Relaxed structures from a DFT study of interstitial H at the Σ3 (112)[1-10] symmetric tilt grain boundary in diamond-cubic Si

They can include metastable forms and reference structures, such as a clean host or a free molecule. Learned potentials proposed many of the starting structures, and made any amorphous part.

A periodic cell (HSi224, charge +1), relaxed in r2SCAN:
225
Lattice="11.549 9.4297 0 -3.8497 9.4297 0 0 0 31.8957" pbc="T T T"
Si -2.775 10.248 0.074
Si 0.861 10.245 0.07
Si 8.562 10.249 0.067
Si 4.922 10.251 0.072
Si 2.888 11.463 0.429
Si 10.592 11.464 0.43
Si -0.955 11.701 0.484
Si 6.743 11.701 0.482
Si 0.899 6.319 1.667
Si 4.882 6.319 1.665
Si -2.18 8.616 1.708
Si 0.274 8.617 1.716
Si 5.513 8.614 1.703
Si 7.969 8.617 1.708
Si 4.748 15.749 1.67
Si 8.736 15.752 1.664
Si -0.955 2.996 2.654
Si 2.894 3.179 2.68
Si 2.891 5.577 2.722
Si 2.886 12.422 2.653
Si 6.747 12.615 2.675
Si 6.745 15.013 2.723
Si -0.959 5.377 2.764
Si 2.888 14.801 2.759
Si 0.994 2.338 3.802
Si -2.797 9.413 3.849
Si 4.88 9.42 3.842
Si 0.941 11.767 3.813
Si 4.844 11.773 3.791
Si 8.643 11.775 3.807
Si 0.882 9.414 3.871
Si 8.601 9.417 3.859
Si 2.895 8.628 4.888
Si 6.76 18.066 4.893
Si -0.951 6.236 4.975
Si 6.74 6.198 4.982
Si 2.888 6.274 4.965
Si 6.721 8.564 5.006
Si 6.751 15.71 4.965
Si -0.967 8.601 5.073
Si 0.979 3.123 6.012
Si 0.963 12.539 6.033
Si 4.817 12.548 6.001
Si 8.703 12.582 6.012
Si 0.974 5.474 6.085
Si 4.798 5.466 6.087
Si 4.834 14.901 6.079
Si 8.671 14.928 6.092
Si -0.935 2.351 7.128
Si 2.855 9.425 7.145
Si 7.034 9.518 7.09
Si -0.967 11.757 7.136
Si 2.904 11.786 7.134
Si 6.764 11.844 7.111
Si 10.665 9.419 7.154
Si -0.98 9.396 7.276
H 5.876 9.142 8.133
Si 4.795 6.175 8.338
Si 0.962 6.251 8.308
Si 0.965 8.601 8.31
Si 8.784 8.594 8.312
Si 4.822 15.675 8.302
Si 8.658 15.673 8.331
Si -2.887 8.593 8.404
Si 4.491 8.476 8.568
Si -0.944 3.128 9.338
Si 2.863 3.105 9.346
Si 6.726 12.543 9.349
Si 2.895 12.557 9.343
Si -0.956 5.494 9.452
Si 2.85 5.467 9.476
Si 2.906 14.928 9.461
Si 6.727 14.913 9.459
Si 0.952 2.264 10.422
Si 0.958 11.741 10.373
Si 4.801 11.696 10.412
Si 8.67 11.744 10.369
Si 0.964 9.399 10.518
Si 8.67 9.405 10.511
Si -2.906 9.364 10.666
Si 4.752 9.371 10.757
Si -0.937 6.297 11.695
Si 2.842 6.288 11.714
Si 6.762 6.288 11.704
Si 6.698 15.72 11.699
Si 6.808 8.649 11.766
Si -0.9 8.661 11.772
Si 2.767 8.65 11.837
Si 10.506 8.654 11.787
Si 0.952 12.621 12.502
Si 8.656 12.624 12.498
Si 0.951 3.002 12.605
Si 4.804 12.427 12.603
Si 0.946 5.358 12.746
Si 4.803 5.51 12.724
Si 4.807 14.787 12.741
Si 8.656 14.943 12.719
Si 2.951 2.433 13.727
Si 2.798 11.858 13.727
Si 6.808 11.859 13.721
Si 10.499 11.857 13.726
Si -0.296 9.574 13.937
Si 7.42 9.57 13.927
Si 9.884 9.569 13.934
Si 2.162 9.578 13.966
Si 0.95 5.28 15.082
Si 4.803 5.433 15.073
Si 4.804 14.708 15.078
Si 8.653 14.862 15.069
Si -1.019 4.03 15.479
Si 2.922 4.033 15.482
Si 2.833 13.461 15.478
Si 6.775 13.459 15.478
Si -0.875 8.612 16.046
Si 6.83 8.611 16.037
Si 10.469 8.607 16.039
Si 2.766 8.607 16.053
Si 8.648 7.156 16.447
Si -2.9 7.391 16.399
Si 4.802 7.394 16.398
Si 0.944 7.157 16.454
Si -1.038 3.107 17.629
Si 2.945 3.11 17.635
Si 2.812 12.537 17.629
Si 6.796 12.538 17.632
Si -0.278 10.244 17.685
Si 2.175 10.245 17.679
Si 7.424 10.242 17.68
Si 9.877 10.243 17.671
Si 0.95 6.247 18.648
Si 4.806 6.435 18.624
Si 4.801 15.677 18.643
Si 8.655 15.863 18.624
Si 0.951 3.85 18.688
Si 4.806 4.055 18.727
Si 4.802 13.279 18.687
Si 8.656 13.483 18.727
Si -0.945 7.095 19.777
Si 2.852 7.094 19.763
Si 6.756 7.095 19.775
Si 2.802 9.449 19.818
Si 6.813 9.45 19.836
Si 10.502 9.448 19.813
Si -0.887 9.45 19.84
Si 6.702 16.523 19.762
Si 0.947 0.793 20.855
Si 0.952 3.149 20.93
Si 4.798 10.223 20.855
Si 0.961 12.635 20.942
Si 4.803 12.579 20.929
Si 8.66 12.635 20.941
Si 0.97 10.266 21.033
Si 8.67 10.265 21.029
Si 2.872 3.958 22.037
Si -0.964 6.315 21.992
Si 2.877 6.309 21.972
Si 6.736 6.315 21.991
Si 6.722 13.387 22.037
Si 6.727 15.738 21.971
Si -0.959 3.961 22.051
Si 2.891 13.39 22.051
Si 0.967 7.106 23.084
Si 4.797 7.089 23.076
Si 8.666 7.106 23.083
Si -2.913 9.449 23.119
Si 4.787 9.449 23.119
Si 8.646 16.519 23.076
Si 0.977 9.464 23.233
Si 8.677 9.464 23.231
Si -0.991 10.251 24.24
Si 6.709 10.251 24.239
Si -0.961 3.182 24.279
Si 2.876 3.17 24.258
Si 2.906 10.263 24.34
Si 10.604 10.263 24.339
Si 2.889 12.612 24.279
Si 6.726 12.6 24.257
Si 0.973 6.306 25.286
Si 4.793 6.301 25.282
Si 4.823 15.736 25.286
Si 8.642 15.731 25.283
Si 0.968 3.942 25.399
Si 4.798 3.935 25.389
Si 4.818 13.372 25.399
Si 8.647 13.365 25.389
Si -0.969 7.119 26.306
Si 6.73 7.119 26.306
Si 2.886 7.159 26.355
Si -0.983 9.461 26.447
Si 6.717 9.461 26.447
Si 6.735 16.589 26.355
Si 2.894 9.49 26.602
Si 10.593 9.49 26.602
Si 0.992 3.133 27.638
Si 0.928 12.561 27.631
Si 4.842 12.563 27.638
Si 8.627 12.562 27.631
Si -2.821 10.2 27.723
Si 0.884 10.198 27.696
Si 4.879 10.2 27.722
Si 8.583 10.199 27.695
Si -0.965 6.235 28.434
Si 6.735 6.235 28.434
Si 2.887 6.424 28.539
Si 6.737 15.855 28.539
Si -0.965 3.915 28.652
Si 2.887 4.065 28.674
Si 2.884 13.345 28.651
Si 6.736 13.495 28.674
Si -2.811 6.998 29.661
Si 0.885 6.997 29.658
Si 4.888 6.998 29.66
Si 4.735 16.427 29.658
Si -2.192 9.285 29.865
Si 0.271 9.285 29.855
Si 5.507 9.285 29.864
Si 7.97 9.286 29.854
Si -0.961 3.995 31.001
Si 2.889 4.148 31.01
Si 2.888 13.426 31.001
Si 6.739 13.58 31.01
Si 0.918 5.396 31.411
Si 4.859 5.394 31.41
Si 4.767 14.826 31.412
Si 8.71 14.825 31.411

A periodic cell (HSi224, charge +1), relaxed in r2SCAN:
225
Lattice="11.549 9.4297 0 -3.8497 9.4297 0 0 0 31.8957" pbc="T T T"
Si -1.075 10.947 0.419
Si 6.622 10.948 0.423
Si 2.983 10.951 0.423
Si 10.685 10.95 0.416
Si 0.956 2.971 0.829
Si 0.952 12.165 0.781
Si 8.653 12.165 0.776
Si 4.805 12.402 0.833
Si -1.039 7.022 2.014
Si 2.945 7.023 2.011
Si 6.66 7.022 2.017
Si 6.796 16.452 2.009
Si -1.667 9.318 2.062
Si 3.579 9.316 2.055
Si 6.032 9.318 2.066
Si 11.278 9.316 2.051
Si 0.956 3.883 3.024
Si 0.95 13.127 3.006
Si 8.65 13.126 3.003
Si 4.805 13.313 3.027
Si 4.8 6.077 3.11
Si 0.955 6.281 3.069
Si 8.651 15.506 3.108
Si 4.805 15.712 3.069
Si -0.945 3.039 4.143
Si 2.904 12.468 4.145
Si 2.851 3.037 4.157
Si -1.055 10.112 4.218
Si 2.956 10.113 4.197
Si 6.644 10.113 4.22
Si 10.654 10.114 4.194
Si 6.701 12.468 4.157
Si 0.961 9.34 5.235
Si 8.661 9.341 5.236
Si 4.798 6.928 5.324
Si 0.956 6.983 5.31
Si 4.806 16.414 5.311
Si 8.648 16.357 5.322
Si -2.912 9.298 5.411
Si 4.788 9.298 5.414
Si -0.968 3.825 6.353
Si 2.873 3.819 6.372
Si -0.963 6.177 6.419
Si 2.868 6.174 6.433
Si 6.737 6.177 6.418
Si 2.882 13.255 6.354
Si 6.724 13.251 6.373
Si 6.718 15.605 6.434
Si 0.942 3.031 7.466
Si 0.974 10.115 7.499
Si 8.673 10.117 7.501
Si 0.962 12.476 7.457
Si 4.794 12.46 7.467
Si 8.662 12.477 7.46
Si -2.918 10.101 7.612
Si 4.784 10.101 7.614
Si -0.966 6.965 8.64
Si 6.735 6.965 8.638
Si -0.949 9.315 8.62
Si 6.752 9.314 8.623
Si 2.872 6.954 8.661
Si 2.856 9.303 8.721
Si 10.554 9.307 8.724
Si 6.722 16.387 8.662
Si 0.937 3.831 9.669
Si 0.968 13.264 9.664
Si 4.792 13.261 9.67
Si 8.667 13.267 9.667
Si 0.943 6.196 9.782
Si 4.814 6.201 9.77
Si 4.794 15.626 9.782
Si 8.662 15.634 9.774
Si -0.974 2.987 10.745
Si 2.879 3.018 10.689
Si 2.877 12.408 10.733
Si 6.733 12.445 10.693
Si -0.956 10.106 10.827
Si 6.748 10.104 10.832
Si 2.873 10.077 10.984
Si 10.565 10.084 10.988
Si 0.92 7.005 12.022
Si 4.839 7.004 12.013
Si 4.772 16.437 12.02
Si 8.681 16.438 12.017
Si -2.823 9.372 12.078
Si 0.886 9.368 12.098
Si 4.881 9.366 12.082
Si 8.585 9.371 12.113
Si 2.874 3.902 12.818
Si 6.73 13.328 12.822
Si -0.976 3.726 12.929
Si 2.884 13.143 12.916
Si 2.881 6.222 13.031
Si 6.725 15.646 13.035
Si -0.976 6.089 13.069
Si 6.731 6.073 13.057
Si 1.023 3.149 14.049
Si 0.881 12.57 14.032
Si 4.878 12.559 14.041
Si 8.58 12.578 14.058
Si -2.214 10.287 14.237
Si 0.252 10.292 14.233
Si 5.497 10.275 14.242
Si 7.961 10.286 14.26
Si -0.974 6.04 15.41
Si 6.737 5.993 15.394
Si 2.879 6.123 15.38
Si 6.71 15.545 15.381
Si 4.772 4.739 15.781
Si 0.979 4.759 15.798
Si 4.84 14.148 15.799
Si 8.61 14.188 15.81
Si -2.82 9.303 16.332
Si 0.887 9.309 16.32
Si 4.915 9.324 16.36
Si 8.545 9.322 16.365
Si 2.914 8.066 16.718
Si 6.714 17.495 16.691
Si -0.98 7.913 16.827
Si 6.729 7.865 16.773
H 10.699 10.979 17.894
Si 0.943 13.268 17.935
Si 0.653 1.529 17.994
Si 0.973 3.867 17.959
Si 0.893 10.937 18.006
Si 5.488 10.948 18.021
Si 7.952 10.957 18.009
Si 4.875 13.248 17.96
Si 8.581 13.261 17.96
Si 2.9 7.09 18.934
Si 6.719 16.573 18.939
Si -1 4.615 19.038
Si -1.002 6.999 19.009
Si 6.73 6.981 18.977
Si 2.917 14.02 19.047
Si 2.878 4.694 19.054
Si 6.727 14.196 19.062
Si -2.91 7.816 20.126
Si 0.95 7.758 20.097
Si 4.825 7.79 20.113
Si 8.632 7.81 20.102
Si 0.952 10.113 20.164
Si 4.885 10.148 20.175
Si -2.91 10.162 20.194
Si 8.566 10.164 20.159
Si 2.913 10.94 21.246
Si -0.991 3.867 21.27
Si 2.893 3.906 21.274
Si 10.524 10.938 21.265
Si -0.976 10.977 21.274
Si 2.875 13.293 21.277
Si 6.726 13.338 21.275
Si 6.735 10.967 21.378
Si 0.958 7.002 22.314
Si 4.807 7.019 22.331
Si 4.796 16.45 22.31
Si 8.64 16.451 22.335
Si 0.94 4.651 22.373
Si 4.813 4.665 22.398
Si 4.801 14.098 22.386
Si 8.647 14.098 22.399
Si -0.966 7.8 23.412
Si 2.871 7.786 23.425
Si 6.736 7.808 23.428
Si 6.708 17.227 23.431
Si 2.862 10.146 23.492
Si -0.949 10.162 23.503
Si 10.529 10.159 23.505
Si 6.744 10.168 23.579
Si 0.939 1.521 24.562
Si 0.951 3.869 24.595
Si 4.786 10.957 24.6
Si 0.956 13.312 24.623
Si 4.793 13.305 24.605
Si 8.649 13.318 24.626
Si 0.959 10.962 24.668
Si 8.655 10.969 24.714
Si -0.957 7.009 25.62
Si 2.862 7.001 25.631
Si 6.739 7.008 25.631
Si 6.705 16.435 25.633
Si -0.963 4.642 25.736
Si 2.866 4.634 25.736
Si 2.883 14.072 25.747
Si 6.713 14.069 25.743
Si -2.898 7.817 26.647
Si 4.799 7.819 26.654
Si 0.952 7.859 26.698
Si 8.647 7.862 26.706
Si -2.9 10.16 26.777
Si 4.786 10.161 26.803
Si 0.953 10.19 26.937
Si 8.653 10.192 26.966
Si -0.939 3.835 27.977
Si 2.844 3.831 27.978
Si -1.048 10.897 28.043
Si 2.907 13.263 27.985
Si 6.691 13.263 27.983
Si 2.94 10.899 28.064
Si 6.647 10.9 28.06
Si 10.654 10.9 28.057
Si 4.8 6.934 28.782
Si 8.652 16.364 28.776
Si 0.952 7.124 28.883
Si 8.649 7.125 28.888
Si 4.799 4.615 29.001
Si 0.953 4.765 29.019
Si 8.652 14.045 28.996
Si 4.8 14.196 29.024
Si -1.049 7.697 30.002
Si 2.952 7.698 30.004
Si 6.646 7.699 30.007
Si 6.805 17.129 30.001
Si -1.66 9.986 30.203
Si 3.563 9.987 30.213
Si 6.028 9.986 30.212
Si 11.276 9.987 30.206
Si 8.653 14.126 31.346
Si 4.802 4.696 31.35
Si 0.953 4.849 31.356
Si 4.802 14.28 31.359
Si -1.018 6.097 31.757
Si 2.923 6.096 31.757
Si 6.68 6.097 31.761
Si 6.774 15.527 31.755

A periodic cell (HSi224, charge +1), relaxed in r2SCAN:
225
Lattice="11.549 9.4297 0 -3.8497 9.4297 0 0 0 31.8957" pbc="T T T"
Si -2.781 10.232 0.079
Si 0.858 10.229 0.076
Si 4.919 10.232 0.078
Si 8.558 10.229 0.076
Si 2.886 11.447 0.435
Si 10.586 11.447 0.435
Si -0.96 11.683 0.487
Si 6.739 11.683 0.487
Si 0.894 6.301 1.673
Si 4.879 6.302 1.668
Si -2.187 8.596 1.71
Si 0.267 8.597 1.719
Si 5.512 8.596 1.71
Si 7.966 8.597 1.719
Si 4.743 15.73 1.672
Si 8.729 15.732 1.669
Si -0.966 2.974 2.662
Si 2.889 3.161 2.683
Si 2.889 5.559 2.725
Si 2.884 12.404 2.661
Si 6.739 12.591 2.683
Si 6.737 14.988 2.725
Si -0.966 5.354 2.766
Si 2.884 14.784 2.766
Si 0.988 2.314 3.8
Si 0.935 11.744 3.814
Si 4.838 11.745 3.8
Si 8.634 11.743 3.813
Si -2.81 9.389 3.853
Si 0.878 9.388 3.875
Si 4.89 9.39 3.852
Si 8.577 9.388 3.874
Si 2.895 8.615 4.889
Si 6.743 18.042 4.889
Si -0.969 6.202 4.98
Si 6.732 6.203 4.98
Si 2.89 6.258 4.966
Si 6.738 15.686 4.966
Si -0.978 8.571 5.068
Si 6.721 8.572 5.068
Si 0.965 3.098 6.01
Si 0.957 12.523 6.03
Si 4.816 12.529 6.011
Si 8.654 12.521 6.03
Si 0.971 5.449 6.072
Si 4.801 5.447 6.088
Si 4.819 14.88 6.077
Si 8.649 14.876 6.088
Si -0.974 11.73 7.122
Si 2.896 11.748 7.114
Si 6.725 11.732 7.125
Si 10.595 11.741 7.109
Si 2.91 9.387 7.153
Si 10.604 9.382 7.154
Si -0.984 9.371 7.269
Si 6.718 9.372 7.269
Si 0.967 6.235 8.292
Si 4.807 6.226 8.316
Si 0.988 8.585 8.271
Si 8.683 8.586 8.283
Si 4.818 15.666 8.298
Si 8.651 15.651 8.316
Si -2.912 8.571 8.375
Si 4.79 8.575 8.376
Si -0.955 3.094 9.315
Si 2.871 3.102 9.326
Si 2.908 12.536 9.32
Si 6.721 12.531 9.329
Si -0.955 5.458 9.414
Si 2.877 5.465 9.432
Si 2.896 14.903 9.431
Si 6.724 14.895 9.443
Si 0.967 11.716 10.339
Si 0.957 2.242 10.389
Si 4.811 11.68 10.404
Si 8.66 11.716 10.355
Si 0.988 9.372 10.479
Si 8.678 9.374 10.492
Si -2.905 9.337 10.641
Si 4.811 9.348 10.638
Si -0.941 6.243 11.655
Si 2.854 6.282 11.668
Si 6.772 6.279 11.674
Si -0.883 8.6 11.698
Si 6.812 8.643 11.748
Si 6.7 15.704 11.682
Si 2.828 8.643 11.758
Si 10.512 8.637 11.774
Si 1.008 12.622 12.469
Si 8.652 12.605 12.481
Si 0.906 2.996 12.575
Si 4.813 12.416 12.588
Si 0.967 5.353 12.71
Si 4.804 5.508 12.694
Si 4.807 14.775 12.729
Si 8.654 14.922 12.704
Si -0.888 11.684 13.448
Si 2.819 11.834 13.725
Si 6.81 11.845 13.717
Si 10.482 11.835 13.729
Si -0.248 9.448 13.867
Si 2.208 9.539 13.907
Si 9.884 9.543 13.922
Si 7.421 9.555 13.91
H 2.994 2.791 14.974
Si 0.894 5.301 15.046
Si 4.862 5.456 15.044
Si 4.81 14.703 15.066
Si 8.65 14.855 15.054
Si -1.036 4.009 15.48
Si 2.85 13.438 15.478
Si 6.776 13.447 15.472
Si 2.915 4.27 15.664
Si -0.881 8.617 16.024
Si 2.778 8.605 16.03
Si 6.846 8.614 16.031
Si 10.469 8.601 16.033
Si 8.652 7.145 16.447
Si -2.902 7.382 16.389
Si 4.818 7.403 16.405
Si 0.948 7.168 16.452
Si -1.039 3.099 17.634
Si 2.819 12.535 17.636
Si 6.8 12.535 17.63
Si 2.947 3.135 17.717
Si 2.185 10.242 17.668
Si 7.428 10.239 17.683
Si 9.881 10.233 17.672
Si -0.268 10.255 17.664
Si 4.817 6.442 18.633
Si 4.805 15.674 18.645
Si 8.658 15.862 18.62
Si 0.929 3.862 18.718
Si 0.947 6.258 18.652
Si 4.811 13.276 18.693
Si 8.656 13.482 18.731
Si 4.835 4.065 18.762
Si -0.949 7.105 19.776
Si 2.856 7.094 19.766
Si 6.767 7.096 19.783
Si 2.805 9.448 19.814
Si 10.502 9.444 19.816
Si -0.889 9.464 19.829
Si 6.817 9.451 19.839
Si 6.706 16.519 19.764
Si 0.944 0.794 20.857
Si 4.801 10.22 20.858
Si 4.806 12.575 20.934
Si 8.661 12.632 20.946
Si 0.947 3.149 20.952
Si 0.972 10.263 21.031
Si 8.673 10.263 21.035
Si 0.97 12.633 20.966
Si 2.873 3.956 22.048
Si -0.964 6.319 21.993
Si 2.879 6.306 21.976
Si 6.739 6.312 21.998
Si 6.724 13.382 22.043
Si 6.729 15.733 21.974
Si -0.965 3.964 22.063
Si 2.901 13.388 22.066
Si 0.968 7.102 23.088
Si 4.799 7.084 23.081
Si 8.67 7.101 23.089
Si -2.912 9.445 23.123
Si 4.787 9.444 23.122
Si 8.646 16.515 23.081
Si 0.977 9.46 23.233
Si 8.678 9.46 23.235
Si -0.99 10.245 24.244
Si 6.71 10.244 24.244
Si -0.963 3.179 24.288
Si 2.877 3.164 24.266
Si 2.906 10.256 24.343
Si 10.605 10.259 24.344
Si 2.892 12.605 24.29
Si 6.727 12.593 24.263
Si 0.973 6.299 25.291
Si 4.792 6.293 25.287
Si 4.824 15.728 25.291
Si 8.642 15.724 25.287
Si 0.967 3.935 25.406
Si 4.799 3.927 25.396
Si 4.82 13.364 25.408
Si 8.645 13.357 25.398
Si -0.969 7.11 26.311
Si 6.731 7.109 26.311
Si 2.885 7.15 26.36
Si 6.735 16.581 26.361
Si -0.983 9.451 26.451
Si 6.716 9.45 26.451
Si 2.893 9.48 26.606
Si 10.593 9.482 26.607
Si 0.991 3.122 27.643
Si 0.927 12.55 27.637
Si 4.842 12.551 27.645
Si 8.625 12.55 27.638
Si -2.821 10.189 27.727
Si 0.883 10.187 27.702
Si 4.879 10.188 27.727
Si 8.582 10.187 27.701
Si -0.966 6.221 28.438
Si 6.733 6.221 28.437
Si 2.885 6.412 28.544
Si 6.735 15.842 28.544
Si -0.967 3.903 28.657
Si 2.885 4.053 28.679
Si 2.883 13.332 28.657
Si 6.735 13.483 28.68
Si -2.812 6.984 29.664
Si 0.883 6.983 29.662
Si 4.887 6.984 29.664
Si 4.732 16.413 29.662
Si -2.194 9.271 29.87
Si 0.269 9.271 29.861
Si 5.505 9.271 29.87
Si 7.968 9.272 29.861
Si -0.964 3.979 31.006
Si 2.886 4.133 31.015
Si 2.886 13.409 31.006
Si 6.736 13.563 31.016
Si 0.915 5.38 31.415
Si 4.857 5.379 31.414
Si 4.764 14.81 31.415
Si 8.707 14.809 31.415

A periodic cell (HSi224, charge +1), relaxed in r2SCAN:
225
Lattice="11.549 9.4297 0 -3.8497 9.4297 0 0 0 31.8957" pbc="T T T"
Si -2.777 10.255 0.091
Si 0.862 10.252 0.089
Si 4.922 10.255 0.091
Si 8.562 10.252 0.089
Si 2.89 11.469 0.447
Si 10.589 11.469 0.447
Si -0.956 11.705 0.501
Si 6.743 11.705 0.5
Si 0.897 6.323 1.685
Si 4.882 6.325 1.681
Si -2.183 8.618 1.721
Si 0.27 8.619 1.731
Si 5.515 8.618 1.722
Si 7.969 8.619 1.731
Si 4.747 15.753 1.685
Si 8.732 15.754 1.68
Si -0.963 2.997 2.673
Si 2.892 3.184 2.696
Si 2.891 5.582 2.738
Si 2.886 12.427 2.673
Si 6.741 12.614 2.695
Si 6.741 15.011 2.737
Si -0.963 5.377 2.777
Si 2.887 14.806 2.777
Si 0.99 2.337 3.812
Si 0.937 11.766 3.826
Si 4.84 11.766 3.811
Si 8.636 11.766 3.825
Si -2.807 9.412 3.862
Si 0.88 9.411 3.886
Si 4.891 9.412 3.863
Si 8.58 9.411 3.885
Si 2.895 8.636 4.9
Si 6.748 18.066 4.898
Si -0.966 6.225 4.991
Si 6.733 6.224 4.992
Si 2.891 6.28 4.979
Si 6.741 15.71 4.978
Si -0.976 8.594 5.079
Si 6.723 8.594 5.078
Si 0.966 3.121 6.023
Si 0.958 12.545 6.042
Si 4.816 12.55 6.021
Si 8.657 12.545 6.04
Si 0.971 5.472 6.087
Si 4.803 5.469 6.101
Si 4.822 14.901 6.085
Si 8.652 14.899 6.1
Si -0.954 2.341 7.127
Si -0.973 11.754 7.134
Si 2.897 11.769 7.126
Si 6.727 11.753 7.133
Si 2.905 9.409 7.164
Si 10.611 9.41 7.161
Si -0.981 9.395 7.28
Si 6.717 9.394 7.278
Si 4.805 6.246 8.329
Si 0.968 6.258 8.307
Si 0.986 8.607 8.289
Si 8.69 8.605 8.276
Si 4.819 15.686 8.306
Si 8.656 15.676 8.328
Si -2.909 8.595 8.386
Si 4.787 8.595 8.381
Si -0.948 3.127 9.334
Si 2.872 3.122 9.338
Si 2.901 12.553 9.334
Si 6.722 12.551 9.337
Si -0.953 5.493 9.44
Si 2.876 5.486 9.449
Si 2.897 14.919 9.436
Si 6.728 14.915 9.448
Si 0.959 2.271 10.407
Si 0.963 11.736 10.359
Si 4.811 11.702 10.409
Si 8.663 11.74 10.361
Si 0.977 9.394 10.498
Si 8.691 9.397 10.479
Si -2.892 9.368 10.648
Si 4.793 9.37 10.64
Si -0.933 6.292 11.683
Si 2.85 6.295 11.687
Si 6.768 6.286 11.679
Si 6.813 8.649 11.695
Si -0.889 8.656 11.75
Si 6.706 15.722 11.688
Si 2.816 8.658 11.773
Si 10.524 8.655 11.763
Si 0.956 12.62 12.487
Si 8.654 12.616 12.496
Si 0.957 3.005 12.591
Si 4.802 12.432 12.597
Si 0.958 5.364 12.73
Si 4.806 5.51 12.699
Si 4.814 14.795 12.731
Si 8.659 14.94 12.709
Si 2.955 2.425 13.711
Si 2.802 11.862 13.719
Si 6.799 11.855 13.726
Si 10.506 11.867 13.721
Si 7.441 9.561 13.83
Si -0.278 9.569 13.91
Si 2.185 9.575 13.914
Si 9.899 9.573 13.904
Si 4.793 5.395 15.045
Si 0.961 5.289 15.067
Si 4.81 14.703 15.07
Si 8.663 14.877 15.06
Si -1.009 4.045 15.472
Si 2.913 4.013 15.473
Si 2.838 13.458 15.478
Si 6.794 13.466 15.476
Si 6.798 8.362 15.794
Si -0.859 8.63 16.031
Si 2.757 8.625 16.025
Si 10.475 8.627 16.02
Si 0.949 7.161 16.448
Si 4.738 7.337 16.384
Si -2.885 7.408 16.395
Si 8.692 7.145 16.469
H 6.724 9.731 16.699
Si -1.015 3.149 17.632
Si 2.957 3.119 17.636
Si 2.818 12.547 17.632
Si -0.266 10.252 17.687
Si 2.19 10.251 17.679
Si 9.951 10.269 17.679
Si 6.805 12.663 17.676
Si 7.543 10.441 17.918
Si 0.962 6.268 18.649
Si 4.811 6.438 18.633
Si 8.678 15.911 18.633
Si 0.974 3.871 18.702
Si 4.816 4.059 18.738
Si 4.785 13.311 18.721
Si 4.805 15.704 18.673
Si 8.699 13.538 18.762
Si -0.923 7.121 19.794
Si 2.86 7.109 19.773
Si 6.755 7.11 19.786
Si -0.87 9.473 19.848
Si 2.809 9.463 19.824
Si 10.523 9.468 19.836
Si 6.718 16.544 19.779
Si 6.803 9.461 19.919
Si 0.968 0.814 20.874
Si 0.964 3.17 20.943
Si 4.781 10.253 20.892
Si 0.983 10.283 21.048
Si 4.807 12.607 20.958
Si 0.969 12.652 20.956
Si 8.675 12.665 20.968
Si 8.695 10.293 21.062
Si -0.954 6.335 22.007
Si 2.885 6.324 21.985
Si 6.739 6.337 22.01
Si 6.737 15.76 21.99
Si -0.941 3.981 22.075
Si 2.883 3.973 22.055
Si 2.892 13.412 22.073
Si 6.731 13.408 22.059
Si -2.892 7.106 23.095
Si 0.977 7.122 23.101
Si 4.799 7.107 23.096
Si 8.674 7.124 23.1
Si -2.903 9.466 23.138
Si 4.787 9.467 23.149
Si 0.986 9.481 23.248
Si 8.687 9.482 23.26
Si -0.951 3.199 24.301
Si 2.884 3.186 24.275
Si -0.981 10.266 24.258
Si 6.714 10.269 24.261
Si 2.893 12.631 24.3
Si 6.733 12.618 24.278
Si 2.906 10.281 24.365
Si 10.617 10.28 24.363
Si 0.981 6.32 25.303
Si 4.797 6.316 25.302
Si 8.649 15.746 25.301
Si 4.828 15.752 25.303
Si 4.802 3.95 25.41
Si 0.977 3.956 25.42
Si 4.823 13.387 25.418
Si 8.655 13.379 25.41
Si -0.962 7.132 26.323
Si 6.736 7.133 26.324
Si 2.89 7.174 26.374
Si 6.741 16.602 26.373
Si -0.976 9.473 26.465
Si 6.723 9.473 26.466
Si 2.897 9.504 26.625
Si 10.599 9.503 26.623
Si 8.632 12.573 27.65
Si 0.998 3.144 27.657
Si -2.813 10.21 27.741
Si 0.887 10.209 27.718
Si 4.885 10.211 27.741
Si 8.588 10.209 27.717
Si 0.931 12.573 27.651
Si 4.847 12.574 27.656
Si -0.96 6.243 28.45
Si 6.739 6.244 28.45
Si 2.89 6.435 28.557
Si 6.74 15.864 28.556
Si -0.96 3.925 28.67
Si 2.891 4.076 28.693
Si 2.888 13.355 28.669
Si 6.74 13.505 28.691
Si -2.807 7.006 29.676
Si 0.888 7.006 29.675
Si 4.892 7.007 29.676
Si 4.737 16.435 29.674
Si -2.19 9.293 29.884
Si 0.274 9.294 29.876
Si 5.51 9.294 29.884
Si 7.974 9.294 29.875
Si -0.959 4.001 31.018
Si 2.891 4.155 31.028
Si 2.89 13.431 31.018
Si 6.74 13.584 31.027
Si 0.919 5.402 31.428
Si 4.861 5.402 31.427
Si 4.769 14.832 31.427
Si 8.711 14.831 31.426
